Computed values

With r2SCAN+rVV10, we obtain for CsB3O5 [P2_12_12_1, no. 19] a density of 3.47 g/cm3, a signed distance to the hull of all other phases (positive above) of -15 meV atom⁻¹ and a cohesive energy of 6.40 eV/atom. As measured, it has a density of 3.357 g/cm³ (single crystal). With DFT-r2SCAN, we obtain for BaInSn [Pnma, no. 62] a density of 5.85 g/cm3, a cohesive energy of 3.20 eV/atom and a N(EF) of 0.38 per eV per atom. With DFT-r2SCAN, we obtain for TlCuZrS3 [Cmcm, no. 63] a density of 5.81 g/cm3, a signed distance to the hull of all other phases (positive above) of -29 meV atom⁻¹ and a cohesive energy of 4.60 eV/atom. With DFT-r2SCAN, we obtain for LiSrSb [P6_3/mmc, no. 194] a density of 4.25 g/cm3, a signed distance to the hull of all other phases (positive above) of 7 meV atom⁻¹ and a cohesive energy of 3.10 eV/atom. Calculations on Cs2MoO4 [Fddd, no. 70] with DFT-PBE yield a density of 3.88 g/cm3, a signed distance to the hull of all other phases (positive above) of -185 meV atom⁻¹ and a cohesive energy of 5.03 eV/atom. As measured, Cs2MoO4 (orthorhombic, Pnma) has a density of 4.38 g/cm³ (298 K). Calculations on ScMoB4 [Cmmm, no. 65] with DFT-r2SCAN yield a density of 5.16 g/cm3, a signed distance to the hull of all other phases (positive above) of 131 meV atom⁻¹, a cohesive energy of 6.38 eV/atom and a N(EF) of 0.06 per eV per atom. Calculations on Na2ZnF4 [P2/c] with DFT-r2SCAN yield a density of 3.28 g/cm3 and a cohesive energy of 3.81 eV/atom. Calculations on BaZr(BO3)2 [R-3c, no. 167] with DFT-PBE yield a density of 4.26 g/cm3, a signed distance to the hull of all other phases (positive above) of -24 meV atom⁻¹ and a cohesive energy of 6.87 eV/atom. With r2SCAN+rVV10, we obtain for Al3RhO6 [R-3, no. 148] (no spin) a density of 5.17 g/cm3 and a cohesive energy of 6.13 eV/atom. Calculations on cinnabar-type HgSe with optB86b-vdW yield a density of 8.79 g/cm3 and a signed distance to the hull of all other phases (positive above) of -119 meV atom⁻¹. As measured, HgSe (sphalerite, F-43m) has a density of 8.239 g/cm³ (298 K, X-ray density). With r2SCAN+U+rVV10, we obtain for AgMoCl6 [C2, no. 5] a density of 3.38 g/cm3. Calculations on Ni3Sn2S2 [R-3m, no. 166] with DFT-PBE yield a density of 6.72 g/cm3, a signed distance to the hull of all other phases (positive above) of -18 meV atom⁻¹, a cohesive energy of 4.20 eV/atom and a N(EF) of 0.53 per eV per atom. Experiment gives it a density of 6.97 g/cm³ (rhombohedral, calculated from X-ray cell). With DFT-PBE, we obtain for Hf6O9N2 [P1, no. 1] a density of 9.67 g/cm3 and a cohesive energy of 7.57 eV/atom. With r2SCAN+rVV10, we obtain for TlCrTe2 [P-3m1, no. 164] a density of 7.47 g/cm3, a signed distance to the hull of all other phases (positive above) of -20 meV atom⁻¹, a cohesive energy of 3.21 eV/atom and a N(EF) of 0.15 per eV per atom. With DFT-PBE, we obtain for GdMg3 [Pm-3m] a density of 3.70 g/cm3, a cohesive energy of 2.12 eV/atom and a N(EF) of 1.11 per eV per atom. With DFT-PBE, we obtain for Rb2PbO3 [Cmcm, no. 63] a density of 5.50 g/cm3, a signed distance to the hull of all other phases (positive above) of 6 meV atom⁻¹ and a cohesive energy of 3.49 eV/atom. As measured, Rb2PbO3 (Pnma) has a density of 5.69 g/cm³ (directly measured, not X-ray density). With r2SCAN+U, we obtain for YMn2O5 [Pbam] a density of 5.28 g/cm3 and a signed distance to the hull of all other phases (positive above) of -49 meV atom⁻¹. Calculations on MgRhGe [P4/nmm, no. 129] with DFT-PBEsol yield a density of 6.59 g/cm3 and a N(EF) of 0.41 per eV per atom. With DFT-PBE, we obtain for Ba2IrZn3As4 [C2/m] a density of 6.99 g/cm3, a signed distance to the hull of all other phases (positive above) of 111 meV atom⁻¹, a cohesive energy of 3.20 eV/atom and a N(EF) of 0.44 per eV per atom. With DFT-r2SCAN, we obtain for TiVN2 [P4/mmm, no. 123] a density of 5.67 g/cm3, a cohesive energy of 6.36 eV/atom and a N(EF) of 0.34 per eV per atom. With DFT-r2SCAN, we obtain for KBiTi2O6 [Amm2] (no spin) a density of 5.92 g/cm3 and a cohesive energy of 5.62 eV/atom. Measurements on K0.5Bi0.5TiO3 (alloy, tetragonal, P4mm) find a density of 5.77 g/cm³ (ceramic, 298 K, X-ray density, powder XRD Rietveld). With DFT-r2SCAN, we obtain for Mn2Ni4GaGe [C2/m] a density of 8.44 g/cm3, a signed distance to the hull of all other phases (positive above) of 1 meV atom⁻¹, a cohesive energy of 4.32 eV/atom and a N(EF) of 0.36 per eV per atom. Calculations on Co3Be3BP2 [P-62m, no. 189] with DFT-r2SCAN yield a density of 5.59 g/cm3, a signed distance to the hull of all other phases (positive above) of 222 meV atom⁻¹, a cohesive energy of 4.44 eV/atom and a N(EF) of 0.23 per eV per atom. Calculations on BiBeCl5 [Pbcm] with r2SCAN+rVV10 yield a density of 3.44 g/cm3, a signed distance to the hull of all other phases (positive above) of 55 meV atom⁻¹ and a cohesive energy of 3.23 eV/atom. Calculations on GdPd3Te4 [Pm-3n] with DFT-r2SCAN yield a density of 7.78 g/cm3, a signed distance to the hull of all other phases (positive above) of 121 meV atom⁻¹, a cohesive energy of 3.84 eV/atom and a N(EF) of 0.35 per eV per atom. With r2SCAN+rVV10, we obtain for VO(OH)2 [Imm2] a density of 3.37 g/cm3, a signed distance to the hull of all other phases (positive above) of 3 meV atom⁻¹ and a cohesive energy of 4.90 eV/atom. Measurements on VO(OH)2 (duttonite, C2/c) find a density of 3.24 g/cm³. Calculations on Cs4Pb3P4S15 [P1, no. 1] with DFT-r2SCAN yield a density of 3.75 g/cm3 and a cohesive energy of 3.46 eV/atom. With r2SCAN+rVV10, we obtain for CsSr2BrCl4 [I4/mcm] a density of 3.56 g/cm3, a signed distance to the hull of all other phases (positive above) of 44 meV atom⁻¹ and a cohesive energy of 4.10 eV/atom. With r2SCAN+rVV10, we obtain for Tl2Pt3Se4 [P2/m] a density of 10.34 g/cm3, a signed distance to the hull of all other phases (positive above) of 76 meV atom⁻¹ and a cohesive energy of 4.15 eV/atom. Calculations on Mo3O3Cl11 [P1, no. 1] with r2SCAN+U+rVV10 yield a density of 2.88 g/cm3 and a signed distance to the hull of all other phases (positive above) of 50 meV atom⁻¹. Calculations on (Cl2O)(Cl2)2·H2O [P2_1, no. 4] with r2SCAN+D4 yield a density of 2.01 g/cm3 and a signed distance to the hull of all other phases (positive above) of 108 meV atom⁻¹. Calculations on YCo2RhSi2 [Imma, no. 74] with DFT-r2SCAN yield a density of 7.19 g/cm3, a signed distance to the hull of all other phases (positive above) of 19 meV atom⁻¹, a cohesive energy of 5.52 eV/atom and a N(EF) of 0.20 per eV per atom.